DFT results

| Formula | System | Functional | Remark | Result |
|---|---|---|---|---|
| freestanding Hf0.5Zr0.5O2 membrane with (100) faces and 6 cation layers, derived from the antipolar orthorhombic Pbca polymorph | indexed on a 10.0 × 5.2 × 5.1 Å cell, Hf and Zr in alternate planes, with 2 × (O added as a peroxide) on each face per 27 Å² cell | HSE06 on r2SCAN+rVV10 geometries | not checked against measurements; the bare film is only metastable | surface peroxide formation energy E_f per extra O atom (bare slab reference, O2 reservoir, negative if favorable) 0.267 eV; shift in bulk-based ionization potential from the bare-slab value (averaged over both surfaces) 1.90 eV |
| a free-standing (011) film of 8 cation layers cut from polar orthorhombic (Pca21) HfO2 | polar axis c, 1×2 cell, with 1 × (O²⁻ added on the positive face and O²⁻ taken off on the negative face) per 74 Å² cell | r2SCAN+rVV10 | not checked against measurements; the bare film is only metastable | total-energy difference from the pristine slab per charge pair introduced at the surfaces (negative = stabilizing) -1.595 eV; shift in bulk-based ionization potential from the bare-slab value (averaged over both surfaces) 0.19 eV |
| Pca2_1 ZrO2 (101) slab in vacuum (8 cation layers) | polar axis c, with 1 × (O replaced by N on the positive face and O replaced by F on the negative face) per 37 Å² cell | HSE06 on r2SCAN+rVV10 geometries | not checked against measurements; the bare film is only metastable | energy change from the bare film (per pair of charges put on the faces, taking up HF and NH3 and giving off H2O, negative if favorable) -0.574 eV; shift in bulk-based ionization potential from the bare-slab value (averaged over both surfaces) 0.17 eV |